DFT results

Formula, Symmetry, System, Theory, Remark, Result
O-site vacancy in a low-density amorphous InGaZnO₄ model (5.53 g/cm³), -, "EF − E_CBM = 0, Δμ = 0 with respect to ½O₂", DD-PBE0, a learned potential made the glass; not checked against measurements, "sample-to-sample standard deviation of E_form at the most favourable site, charge state +2 0.16 eV; sample-to-sample standard deviation of E_form at the most favourable site, charge state 0 0.17 eV"
Y₁₁Ni₄In₉, "Cmmm, orthorhombic", "r2SCAN-relaxed structure, c < a < b", hybrid DFT (HSE06), -, ballistic conductance per unit area across the (001) plane 0.381 ×10¹⁵ S/m²; ballistic conductance per unit area across the (100) plane 0.180 ×10¹⁵ S/m²; ballistic conductance per unit area across the (010) plane 0.144 ×10¹⁵ S/m²; ballistic conductance per unit area across the (110) plane 0.174 ×10¹⁵ S/m²; ballistic conductance per unit area across the (101) plane 0.375 ×10¹⁵ S/m²; ballistic conductance per unit area across the (011) plane 0.378 ×10¹⁵ S/m²
rutile tin dioxide, "P4₂/mnm, tetragonal", "F_O-Zn_Sn associate, charge -1, atom: Zn with 5 O at 1.99 to 2.11 Å and 1 F at 2.37 Å, part of the defect", HSE06 ΔSCF on r2SCAN geometries, "such values missed their lab check, which had only other elements", Zn 2p binding energy minus that of zinc substituting for tin in charge state -2 0.72 eV
a 6-atom Ta cluster on monolayer h-BN, -, "lowest form found, unreacted with the surface", DFT (PBEsol), the same calculation in r2SCAN+rVV10 missed its lab check, "binding energy per atom relative to isolated adatoms (positive = bound) 4.91 eV; energy cost of splitting off one atom as an isolated adatom 6.03 eV; E_f/atom, referenced to the bulk metal 3.06 eV; binding energy per atom relative to free atoms (positive = bound) 5.87 eV; ΔE of fission into supported clusters of size 4 and 2 6.91 eV; ΔE of fission into supported clusters of size 3 and 3 4.40 eV"
dissociation of adsorbed Rh(CO) into Rh* and CO* on Rh(211), -, -, optB88-vdW//rev-vdW-DF2, this method puts whole depositions too far uphill, reaction energy with each species adsorbed separately -0.07 eV
a 2-atom Nb cluster on monolayer MoS2, -, unreacted with the surface, r2SCAN+rVV10, "this method missed its lab check; the heaped form may be barely stable, or a saddle", energy of the heaped or upright form less the flat-lying form 1.89 eV
EtCOOH adsorbed on bare anatase TiO2(101), -, "molecular adsorption, coverage 0.86 nm⁻²", rev-vdW-DF2//r2SCAN+rVV10, -, "electronic adsorption energy ΔE_ads, exothermic negative -1.24 eV"
interstitial O in a non-crystalline In-Ga-Zn mixed oxide (In:Ga:Zn = 2:3:1 by moles of metal), -, "at a site where it rests at charge 0 as a peroxide ion, with O bonded to In at 2.12 Å, In at 2.19 Å, and O bonded to Ga at 2.00 Å, Ga at 2.03 Å, Fermi level at the conduction band minimum, against ½O2", HSE06 (relaxed in HSE06), "a learned potential made the glass; not checked against measurements, and a related check on crystals missed; one site in one model", formation energy at charge 0 1.13 eV; formation energy at charge -1 0.19 eV; formation energy at charge -2 -1.33 eV
amorphous SiO2 with 4.1 OH per nm², -, "MoOCl4 adsorbed on a full inhibitor layer of acetic acid (bound by AcOH + OH* → C2H3O2* + H2O; 3.4 per nm²), less one molecule per cell,, 1.45 nm² cell, gas at 10 Pa", transition-state theory on r2SCAN+rVV10, not checked against measurements; one patch of a glass that a learned potential made; the slab has a lower form; with estimated vibrations, "log₁₀ of the equilibrium fractional surface coverage of the undissociated molecule at 400 °C, reactions excluded -6.1"
adsorbate-free Mo(110), -, "Co atom (bonded to 7 C, and to 3 Mo of the surface) of intact adsorbed CoCp(CO)2, coverage 0.89 × 10¹⁴ cm⁻²", r2SCAN on r2SCAN+rVV10 geometries, -, "Co Bader charge (ground state) 0.44 e; net Bader charge of the core-ionized cobalt atom, core-hole charge included 0.34 e; extra electrons in the adsorbate's Bader volumes with the core hole relative to the ground state (overestimate of charge transfer) 0.99"
amorphous Al2O3 with 7.2 OH per nm², -, "reaction [C4H12NSi]* + Ru(tmm)(CO)3 → [C4H12NSi]Ru(tmm)(CO)2* + CO (Ru(tmm)(CO)3 = tricarbonyl(trimethylenemethane)ruthenium) at a full inhibitor layer of bis(dimethylamino)dimethylsilane (bound by SiMe2(NMe2)2 + H* → SiC4H12N* + C2H7N; 1.8 per nm²), 1.11 nm² cell, gas at 10 Pa", transition-state theory on rev-vdW-DF2//r2SCAN+rVV10, not checked against measurements; an unconfirmed saddle; one patch of a glass that a learned potential made; the slab has a lower form; with estimated vibrations, "log10 of the net rate per site in s⁻¹ at 150 °C, ignoring competing reactions -20.5; log10 of the net rate per site in s⁻¹ at 250 °C, ignoring competing reactions -16.9; log10 of the net rate per site in s⁻¹ at 350 °C, ignoring competing reactions -14.4"
SiO₂ film on the Si(110) substrate, -, "O vacancy (charge 0; 0.6 Å into the amorphous SiO2 from the interface; nearest its centre are Si at 1.2 Å, Si at 1.3 Å and O at 2.3 Å) in a stack", PBEsol on HSE06 geometries, atoms' shifts narrowly missed their lab check; one small model of the interface, "defect-induced initial-state Si 2p core-level shift for one atom 1.2 Å from the defect center 0.09 eV; defect-induced initial-state Si 2p core-level shift for one atom 1.3 Å from the defect center -0.34 eV; defect-induced ΔEB(O 1s) (initial state, one atom 2.3 Å from the defect center, lower of 2 distinct values there) 0.09 eV; initial-state O 1s BE shift due to the defect for the atom with the higher of 2 distinct values 2.3 Å from its center 0.16 eV; defect-induced initial-state O 1s core-level shift for one atom 2.5 Å from the defect center 0.00 eV; defect-induced ΔEB(Si 2p) (initial state, one atom 3.1 Å from the defect center, lower of 2 distinct values there) 0.17 eV"